Calculated properties

compound; symmetry; case; method; remark; result
Sc3RhNi2Sn3; -; thin film exposing the (10-10) face, approximately 13 Å thick, indexed in the ordered unit cell, with Hf on the outermost Sc sites; PBEsol; -; mean density of states in a window of roughly ±0.2 eV centred on EF 0.638 states/eV per atom
MoGeSi; #123; (110)-oriented surface, film thickness 6.9 Å; PBEsol; -; mean density of states in a window of roughly ±0.2 eV centred on EF 0.744 states/eV per atom
RhPtNiGa; F-43m; (110) surface, 4.2 Å film; HSE06; doubtful: the cells may be in different spin or electronic states, so their differences needn't come from the stated change; "mean density of states in a window of roughly ±0.2 eV centred on EF 0.276 states/eV per atom; spin polarization around the Fermi energy -14.59 %; maximum site-projected spin moment 1.352 μB"
Ta4AlSi; #97; -; SOGGA; -; mean density of states in a window of roughly ±0.2 eV centred on EF 0.619 states/eV per atom
fcc gold; -; (10-10)-oriented surface, film thickness 11.1 Å; r²SCAN; doubtful; mean density of states in a window of roughly ±0.2 eV centred on EF 0.268 states/eV per atom
tetraberyllium boride; #129; (100)-oriented surface, film thickness 6.7 Å; r²SCAN; -; mean density of states in a window of roughly ±0.2 eV centred on EF 0.172 states/eV per atom
TaSnPt2Se8; #6; freestanding sheet, 1 monolayer; optPBE-vdW; -; mean density of states in a window of roughly ±0.2 eV centred on EF 0.292 states/eV per atom
Ti6PtTe2; #189; (10-10)-oriented surface, film thickness 18.7 Å; HSE06; -; mean density of states in a window of roughly ±0.2 eV centred on EF 0.520 states/eV per atom
ScPtPdIn; #216; (110)-oriented surface, film thickness 6.9 Å; HSE06; -; mean density of states in a window of roughly ±0.2 eV centred on EF 0.393 states/eV per atom
BaY3Ru; P63/mmc; (10-10) surface, 20.2 Å film; HISS; -; mean density of states in a window of roughly ±0.2 eV centred on EF 0.922 states/eV per atom
WSTe; #216; (001)-oriented surface, film thickness 10.2 Å; PBEsol; -; mean density of states in a window of roughly ±0.2 eV centred on EF 0.601 states/eV per atom
Ru3CuAl2; #164; (11-20)-oriented surface, film thickness 6.3 Å; WC; -; mean density of states in a window of roughly ±0.2 eV centred on EF 1.255 states/eV per atom